Calculated properties

1. freestanding HfO2 membrane with (100) faces and 6 cation layers, derived from the antipolar orthorhombic Pbca polymorph, indexed on a 10.0 × 5.2 × 5.0 Å cell, with 1 H2O taken up on each face per 26 Å² cell: r²SCAN on r²SCAN+rVV10 geometries (remark: not checked against measurements; sensitive to the arrangement of H) magnitude of the difference between its faces' vacuum levels 0.00 eV
2. free-standing (001) slab of tetragonal (P42/nmc) ZrO2 with 6 cation layers, indexed on a 3.6 × 3.6 × 5.2 Å cell, with 1 HF taken up on each face per 26 Å² cell: LDA on r²SCAN+rVV10 geometries (remark: not checked against measurements; the film left that phase as it relaxed, and what it became depends on the search; sensitive to the arrangement of H) magnitude of the difference between its faces' vacuum levels 0.00 eV
3. free-standing (101) slab of tetragonal (P42/nmc) Hf0.5Zr0.5O2 with 5 cation layers, indexed on a 3.6 × 3.6 × 5.2 Å cell, Hf and Zr in alternate planes, with 6 H2O taken up on each face per 45 Å² cell: LDA on r²SCAN+rVV10 geometries (remark: not checked against measurements; some molecules are loosely bound and turn easily; sensitive to the arrangement of H) magnitude of the difference between its faces' vacuum levels 0.07 eV